An O atom (bonded to 2 In, 1 Ga and 1 Zn; 2.88 Å from the defect) at interstitial H (charge +1; as a hydroxyl; nearest metals Ga at 2.7 Å, In at 2.8 Å, In at 2.8 Å, In at 2.8 Å and Zn at 2.9 Å) in amorphous multicomponent oxide with In, Ga and Zn cations in a mole ratio of 3:1:2 was studied in DFT-r2SCAN (remark: not checked against measurements; a learned potential made the glass; includes a lasting rearrangement of the glass; without the cell's charged background, about 0.2 eV higher per unit of positive charge; with the core hole its sign may differ), where its initial-state O 1s core-level shift (CLS) from the mean O binding energy in the defect-free film equals -0.08 eV and its defect-induced initial-state shift in the O 1s binding energy of the same atom equals -0.14 eV.
Within DFT-HSE06, Sb_Ga in wurtzite GaN (P63mc) (charge +1, spin 1/2, about C3v symmetry, nucleus: Ga with 4 N at 1.93 to 1.97 Å, 5.16 Å from the atom with the most spin, mean of 3 alike) (remark: the isotropic part lacks core polarization) is found to have a smallest-magnitude principal value of the ⁶⁹Ga hyperfine tensor of -0.35 MHz, a middle principal value of A(⁶⁹Ga) by magnitude of -0.59 MHz and a ⁶⁹Ga principal hyperfine coupling constant (largest in magnitude) of 6.56 MHz.